DFT results

DFT-HSE06 predicts that Bi substituting for Ga in Al₇GaN₈ (Cm, no. 8) (ordered phase of the alloy) has a closest bismuth–nitrogen distance, charge state -1 of 2.23 Å, a Δr(Bi) from the lattice site, q = -1 of 0.27 Å, a closest bismuth–nitrogen distance, charge state -2 of 2.25 Å and a Δr(Bi) from the lattice site, q = -2 of 0.37 Å.